Simulation summary

reaction HBr* → Br* + H* on Si-terminated ZrSi2(021) (axes c < a < b) / RPBE//rev-vdW-DF2 (remark: the saddle is mainly another motion than the bond's breaking; the reactant is unbound in this method, so this means little) / activation energy (E_a) relative to the adsorbed reactant state 0.09 eV
the gas-phase reaction Pb(OtBu)2 → Pb(OH)(OtBu) + Me2C=CH2 / PBE0-D3(BJ) (remark: not checked against measurements) / ΔH_298K for the reaction 63.7 kJ/mol / reaction entropy at a temperature of 298 K and a pressure of 1 bar 188 J/(mol K)
bare Si(100) p(2×2) surface with tilted dimers, C atom (in C9H24HfN3; bonded to 2 H, N and C; one of 3 alike) of the adsorbed product of the step Hf(NEtMe)4 → Hf(NEtMe)3* + NEtMe*, coverage 0.85 per nm² / r2SCAN on r2SCAN+rVV10 geometries (remark: the product may have lower forms) / ground-state Bader charge of C 0.25 e / C Bader charge (core-hole state, incl. hole charge) -0.78 e / core-hole-induced increase in the adsorbate's Bader electron count (overestimates CT) 0.25 / initial-state C 1s CLS range over like atoms (max − min) 0.08 eV
fourth transition state in the aqueous cleavage of the Ge-O bond of Ge(OH)F2-OGe(OH)3 (a cluster model of GeO2) by H2O2 (keeping its O-O bond), 3 further explicit waters, etchant at 1 mol/L, associative path; at this point: H transfer / B3LYP-D4/C-PCM / Ge–O_LG distance (LG: leaving group) 1.952 Å / imaginary-mode frequency ν_i (magnitude) 482 cm⁻¹
H_fcc/Ru(0001) at θ_H = 1, Cl atom (in ClF; bonded to F, and to Ru of the surface) of reacted ClF3 (split into ClF2 (on Ru) and F (on Ru)), coverage 0.99 per nm² / RPBE ΔSCF on r2SCAN+rVV10 geometries (remark: not checked against measurements; other products may be lower) / Cl 2p3/2 BE shift from Cl with 3 bonded F neighbors in ClF3 vapor (WF of the adsorbate-free surface added) -8.42 eV
isolated V atom on a suspended pristine 1T-SnS2 monolayer / RPBE on r2SCAN+rVV10 geometries (remark: the same calculation in r2SCAN+rVV10 missed its lab check) / maximum binding energy over all sites, relative to the free atom (positive = bound) 6.23 eV / transition-state energy relative to the isolated atom, for passage through the sheet -2.27 eV
gas-phase reaction Zn(MeCp)2 → Zn(MeCp) + MeCp / a collision-limit estimate on ωB97M-V//PBE0-D3(BJ) (remark: not checked against measurements) / upper-bound log10 k(p→∞) at 200 °C, with k in s⁻¹ -6.8 / upper-bound log10 k(p→∞) at 300 °C, with k in s⁻¹ -2.1 / upper-bound log10 k(p→∞) at 400 °C, with k in s⁻¹ 1.2
the aqueous cleavage of the Sc-N bond of Sc(OH)2(H2O)-NHSc(OH)2(H2O) (a cluster model of ScN) by H2O2 (keeping its O-O bond), 3 further explicit waters, etchant at 1 mol/L, a path on which the metal first binds the new group / r2SCAN-D4/SMD//B3LYP-D4 (remark: this method missed its lab check; includes the metal's uptake of water; the metal may hold too few waters; forms with a further bridge, which can be much lower, were left out) / relative Gibbs energy of the post-reaction complex (25 °C, separated reactants as zero) -125.2 kJ/mol